Simulation summary

Fe2Pt3Pd7 (C2/m), on the lattice of Fe2Pt3Ni7 by SevenNet-l3i5 (machine-learned potential) → Hill shear modulus 136.0 GPa, E_VRH 379.2 GPa, Poisson's ratio (Voigt–Reuss–Hill average) 0.394, longitudinal wave speed cL in a polycrystal 6.912 km s⁻¹, isotropic aggregate VS 2.889 km s⁻¹, Debye temperature from elastic constants 422.1 K
CaMg3Ti4N8 (P1) by vdW-DF2 (remark: doubtful: it includes the strain energy of another functional's geometry) → E_form -1.50 eV/atom
Au8Ag3 (C2/m) by HSE06 hybrid DFT → density of states N(E) averaged over approximately EF ± 0.4 eV 0.225 states/eV per atom
Ru4IrNi (P3m1) by PET-OMat-S (machine-learned potential) (remark: without LO-TO splitting) → highest phonon wavenumber at q = 0 (without LO–TO splitting) 264 1/cm
CrNi5Cu2 (I4/mmm) by DFT (PBEsol) → isotropic aggregate VS 3.239 km s⁻¹, Debye temperature from elastic constants 489.7 K
Y2ZrIr3 (P4/mmm) by LAK → E_form -0.98 eV/atom
OsRhPtNi (Pmmm), +3.6% biaxial strain in the (010) plane by DFT (PBEsol) → cell volume per atom 13.8 Å^3/atom
Sr3Al3Si2NbO14 (P321) by r2SCAN meta-GGA → lattice parameter a 8.233 Å, unit-cell parameter c 5.014 Å, mass per unit volume 4.044 g/cm^3, average nearest-neighbor distance 1.810 Å
MgZn4Se2Te3 (R3m) by HSE06 hybrid DFT → theoretical smallest valence-to-conduction band gap at the same k-point 1.612 eV
Hf4MgN2Se (P-6m2) by SevenNet-0 (machine-learned potential) → cell volume per atom 16.5 Å^3/atom
UAgGa (P63/mmc) by HSE06 hybrid DFT → net spin moment 1.05 μ_B/atom
PbZrO3 (Amm2), [001] axis strained uniaxially by +1.5% by r2SCAN meta-GGA → hole eff. mass (directional harmonic avg.) 0.622 m₀, total energy per atom referenced to zero strain 1.411 meV atom⁻¹, uniaxial tensile stress (negative in compression) 2.034 GPa
Sn2HfO4 (P42/mbc) by DFT (PBEsol) → bulk modulus B 59 GPa
Sr2TeSe2 (I4/mmm) by PBE0 → theoretical band gap 2.09 eV
CdCN2 (R-3m), biaxially strained by -1.6% in the (0001) plane by ωB97X → theoretical band gap 8.42 eV
CoPdNi3 (Imm2), [001] axis strained uniaxially by +2.4% by DFT (PBEsol) → largest Co–ligand distance in the first coordination shell 2.865 Å, mean transverse strain ε_trans -0.804 %
Ag2B2S2TeSe (C2) by r2SCAN meta-GGA → hole eff. mass (directional harmonic avg.) 0.544 m₀
ScMn2Ga5 (I4/mmm), spins alternating (101) planes by TM (remark: doubtful: it includes the strain energy of another functional's geometry) → E − EFM (FM-initialized reference) 271.3 meV per Mn atom
ordered In0.4Ga0.6As (Cm) by HSE12s → theoretical smallest valence-to-conduction band gap at the same k-point 0.931 eV; vs lab value: In0.4Ga0.6As (alloy, F-43m): band gap 0.9 eV (polycrystal, direct, n-type, extrapolated to 0 K, optical absorption)
Ag2AlGaSe4 (I-4) by PBEsol+SOC → electron effective mass m* 0.09 m₀
TiMnIrSn (F-43m) by MACE-MPA-0 (machine-learned potential) (remark: without LO-TO splitting) → highest phonon wavenumber at q = 0 (without LO–TO splitting) 213 1/cm
Ba5SrLa2Cd8 (I4/mmm), at the lattice parameters of Ba5SrLa2In8 by r²SCAN+SOC → density of states N(E) averaged over approximately EF ± 0.4 eV 0.844 states/eV per atom
Sr4Pd2Au (R3m), R3m site ordering, fraction of unlike pairs = 50% by PET-OMat-S (machine-learned potential) → energy per atom referenced to the R-3m-ordered phase with 100% unlike pairs -6.109 meV atom⁻¹
Pt2AuAl (P4/mmm) by r2SCAN meta-GGA → E_form -0.67 eV/atom